{"compound": "PdPt9", "space_group": "P-6m2", "system": "(10-11) surface", "method": "DFT (r2SCAN)", "surface energy [J/m2]": 1.78}
{"compound": "NiMnY", "space_group": "Imma, orthorhombic", "method": "DFT (r2SCAN)", "density [g/cm³]": 6.58, "energy above competing phases [meV/atom]": 38, "cohesive energy [eV/atom]": 4.23, "states at Fermi level [per eV per atom]": 0.55}